Task: estimate the LAK on r2SCAN geometries result for an O atom (bonded to 2 In, 1 Ga and 1 Zn; 2.06 Å from the defect) at an O vacancy with one H 4.2 Å away (charge -1; as H on metal; the missing O was bonded to 2 In, 1 Ga and 1 Zn; the metals nearest to the vacant site are In at 1.6 Å, In at 2.0 Å, Zn at 2.2 Å, Ga at 3.3 Å and Ga at 3.4 Å) in non-crystalline InGaZnO4 (remark: such values missed their lab check; a learned potential made the glass; metals trap two of the electrons, and in HSE06 such forms are almost never as stable as charge +1).
Answer: quadrupole coupling C_Q of ¹⁷O 1.77 MHz

Q: What does rev-vdW-DF2 give for an ordered monolayer of the alkyne C20H38 (R-C≡CH → RCC* + ½ H2, R = octadecyl) on clean Al(111) (4.15 molecules per nm², 2 per cell)?
A: The number of gauche bonds in the tails is 0 per cell, the mean number of bonds to the surface is 1.5 per molecule and the mean bond length from the molecule's C to the surface's Al is 2.11 Å.

Q: What does PBEsol on HSE06 geometries give for palladium at the silicon position in 4H-SiC (No. 186) (4H polytype, charge 0, spin 1, on the hexagonal site of Si, about Cs symmetry, nucleus: Si with 4 C at 1.85 to 1.90 Å, 3.11 Å from the atom with the most spin, mean of 2 alike) (remark: the ground state is unsure; the isotropic part lacks core polarization)?
A: The isotropic ²⁹Si hyperfine coupling a is 4.99 MHz and the axial ²⁹Si hyperfine coupling b (A∥ = a + 2b) is -0.18 MHz.

Task: estimate the r2SCAN with HSE06 band edges result for aluminum at the zinc position in ordered Mg0.5Zn0.5O (No. 26) (an ordered alloy, with the pure elements as reservoirs) (remark: not checked against measurements).
Answer: formation energy with Fermi level in mid gap -4.49 eV and most stable charge with Fermi level in mid gap 1 e